{"formula": "Sc2In4TeS7", "sg": "Pm, No. 6", "xc": "PET-OMAD-S (machine-learned potential)", "remark": "doubtful: it includes the strain energy of another functional's geometry", "energy of mixing from ScIn2Te4 and ScIn2S4 in the R-3m structure [meV/atom]": 1.237}
{"formula": "Fe4Co2PtNi9", "sg": "Pmmm", "xc": "LDA", "density of states within about 0.4 eV of the Fermi level [states/eV per atom]": 0.980, "spin polarisation near the Fermi level [%]": -51.50, "largest spin moment on one atom [μB]": 2.769}
{"formula": "CoRu5Ni6Cu3", "sg": "P31m, No. 157", "xc": "PBEsol", "formation energy [eV per atom]": 0.09}
{"formula": "Mg4Pd5Cu", "sg": "P4/mmm", "case": "(101) surface, 12.3 Å film", "xc": "optB88-vdW", "work function [eV]": 3.76}
{"formula": "Ca4IrO6", "sg": "R-3c, No. 167", "case": "silver substitutional on iridium (Ag_Ir), 1 out of 4", "xc": "HSE06", "calculated gap between filled and empty levels [eV]": 0.077, "largest spin moment on one atom [μB]": 1.096}
{"formula": "SnPtTe2S2", "sg": "P-1", "xc": "r2SCAN+rVV10", "volume [Å³ per atom]": 25.2}
{"formula": "MoNiAs", "sg": "P-62m, No. 189", "case": "(10-10) surface, 20.6 Å thin film", "xc": "N12", "remark": "doubtful: it includes the strain energy of another functional's geometry", "surface energy [J/m²]": 2.22}
{"formula": "CrRu2Sn", "sg": "R-3m, No. 166", "xc": "WC", "largest spin moment on one atom [μB]": 2.304}
{"formula": "MnAsSe2S2", "sg": "P-1", "xc": "r2SCAN+rVV10", "density [g/cm³]": 4.689, "mean distance to the nearest neighbour [Å]": 2.395, "lattice constant a [Å]": 6.155, "lattice constant b [Å]": 6.959, "lattice constant c [Å]": 7.025, "mean distance from Se to its 3 nearest neighbours [Å]": 2.515}
{"formula": "CrRu2", "sg": "C2/m", "case": "(001) surface, 18.1 Å film", "xc": "r2SCAN", "remark": "doubtful: the run may have ended in a false, metastable or unconverged electronic or spin state", "magnetic moment [μB per atom]": 0.30}
{"formula": "TiVNi2Si2Ge2", "sg": "Fmmm, No. 69", "xc": "LDA", "density of states within about 0.4 eV of the Fermi level [states/eV per atom]": 0.641}
{"formula": "CoSi4", "sg": "I4/mmm, No. 139", "case": "nickel substitutional on cobalt (Ni_Co), 1 out of 5", "xc": "AM05", "remark": "doubtful: it includes the strain energy of another functional's geometry", "substitution energy [eV]": 0.80}
{"formula": "MgNbRuAl", "sg": "F-43m, No. 216", "case": "neutral aluminum antisite on the niobium site (Al_Nb), cell size N_atoms = 32", "xc": "SOGGA11-X", "remark": "doubtful: the moment doesn't fit the electron count, so bands are partly filled on this k-mesh", "calculated widest gap near the Fermi level [eV]": 1.061, "calculated gap between filled and empty levels [eV]": 0.000, "net spin moment of the cell [μB]": 1.5, "largest spin moment on one atom [μB]": 0.193}
{"formula": "Pd7Cu4Ga", "sg": "P-3m1, No. 164", "case": "(10-10) surface, 11.0 Å thin film", "xc": "PBEsol", "work function [eV]": 4.87}
{"formula": "ZrTaN3", "sg": "Pnma, No. 62", "case": "hafnium substitutional on tantalum (Hf_Ta), 1 out of 8", "xc": "HSE06", "calculated widest gap near the Fermi level [eV]": 0.421, "calculated gap between filled and empty levels [eV]": 0.000}
{"formula": "Sr2Pd4In3Ga", "sg": "P-4m2", "case": "K substituting for Sr, 1 in 8", "xc": "r2SCAN", "density of states within about 0.4 eV of the Fermi level [states/eV per atom]": 0.456}